{"compound": "cubic V3Ge (100)/orthorhombic Si2CN4 (100) junction", "method": "r2SCAN+rVV10", "shortest interatomic distance across the interface [Å]": 2.04, "dipole-induced potential shift at the interface [eV]": -0.960}
{"compound": "body-centered cubic W (110)/B3 AlSb (110) junction", "method": "r2SCAN+rVV10", "shortest interatomic distance across the interface [Å]": 2.57, "dipole-induced potential shift at the interface [eV]": 0.979}